First-principles data

| Compound | Space group | Functional | Result |
|---|---|---|---|
| NiPt6Zn | P4/mmm | r2SCAN meta-GGA | ρλ product along the least favorable axis 9.36 ×10⁻¹⁶ Ω m² |
| lithium copper oxide (Li6CuO4) | P4_2/nmc | r2SCAN meta-GGA | average electron effective mass 13.00 m_0 |
| rubidium lead magnesium chloride (RbPbMgCl6) | P-31c | r2SCAN+rVV10 | magnesium electric field gradient (V_zz) -0.134 ×10²¹ V/m²; asymmetry parameter of the electric field gradient at Mg 0.00; magnitude of the Mg quadrupole coupling constant 0.642 MHz; highest-frequency Mg NQR line 0.193 MHz; chlorine electric field gradient (V_zz) 9.97 ×10²¹ V/m²; asymmetry parameter of the electric field gradient at Cl 0.72 |
| rubidium magnesium plutonium selenide (Rb2MgPu2Se6) | C2/m | r2SCAN+rVV10 | total magnetic moment per atom 0.73 Bohr magnetons per atom |
| intermetallic SrPtAuBi2 | P2_1/m | r2SCAN+rVV10 | real part of the relative permittivity at 633 nm -1.1; imaginary part of the dielectric function at 633 nm 16 |
| intermetallic CoAuSn4 | P4/mmm | r2SCAN meta-GGA | density of states at the Fermi level with spin-orbit coupling 0.41 per eV per atom |
| Fr2ZnTiS4 | Fddd | r2SCAN+rVV10 | magnitude of the S quadrupole coupling constant 9.10 MHz; highest-frequency S NQR line 4.56 MHz |
| Br6KLiSb | P312 | r2SCAN+rVV10 | calculated minimum direct energy gap 0.37 eV; calculated E_g^SOC 0.21 eV |
| FeRuIr2 | P4/mmm | r2SCAN meta-GGA | mean imaginary part of the interband dielectric function from 800 to 2500 nm 96 |
| ordered LaMg0.5Zn1.5Ag2 | P-4m2 | r2SCAN meta-GGA | ε_2^inter(0.5 eV) 87; ε_2^inter(0.75 eV) 49; ε_2^inter(1 eV) 30; ε_2^inter(1.25 eV) 22; ε_2^inter(1.5 eV) 14; ε_2^inter(2 eV) 11 |
| intermetallic ScAuGa | P-6m2 | r2SCAN meta-GGA | perceptual lightness L* 77; a* coordinate in CIELAB color space 0.00; CIE b* 11; CIELAB chroma C* 11 |
| intermetallic CaMgAg2 | P4/mmm | r2SCAN meta-GGA | n(Ag 4d) per atom summed over filled states 9.9; occupied Ag 4d band center relative to the Fermi level -5.16 eV |